We ran r2SCAN+rVV10 on Ag4AsBa2Sb3 (P-4m2) and found that its Fermi-level DOS including spin-orbit effects is 0.36 per eV per atom. When AgAuSn4 (P2/m) is calculated with r2SCAN, the Fermi-level DOS including spin-orbit effects is 0.44 per eV per atom. We ran r2SCAN on Ni3IrZn (P21/c) and found that its Fermi-level DOS including spin-orbit effects is 0.79 per eV per atom and its cohesive energy per atom with spin-orbit coupling (SOC) is 4.40 eV atom⁻¹. We ran r2SCAN on Mo4PtTa5 (P4/mmm) and found that its Fermi-level DOS including spin-orbit effects is 0.54 per eV per atom. When Ir2TiZr (P4/mmm) is calculated with r2SCAN, the Fermi-level DOS including spin-orbit effects is 0.63 per eV per atom and the cohesive energy per atom with spin-orbit coupling (SOC) is 6.70 eV atom⁻¹. We ran r2SCAN+rVV10 on Fe2Te3Ti (P2_1/m) and found that its Fermi-level DOS including spin-orbit effects is 0.22 per eV per atom. When BiIn3Mg4 (Pmma) is calculated with r2SCAN, the Fermi-level DOS including spin-orbit effects is 0.41 per eV per atom. When Ag3Au2Sr3 (Cmcm) is calculated with r2SCAN, the Fermi-level DOS including spin-orbit effects is 0.38 per eV per atom. We ran r2SCAN on Ba3Bi2O9Ru (P-3c1) and found that its Fermi-level DOS including spin-orbit effects is 0.14 per eV per atom. When GaLa2Pt4Zn3 (P-4m2) is calculated with r2SCAN, the Fermi-level DOS including spin-orbit effects is 0.47 per eV per atom. When Ba2PdPt (P2_1/m) is calculated with r2SCAN, the Fermi-level DOS including spin-orbit effects is 0.13 per eV per atom. When Ga2La4Sn5 (P2/m) is calculated with r2SCAN, the Fermi-level DOS including spin-orbit effects is 0.30 per eV per atom.